Calculated properties

* Y3Ni6Sn5 (Immm), element: Sn: r2SCAN, calibrated isomer shift δ(¹¹⁹Sn) 1.67 mm/s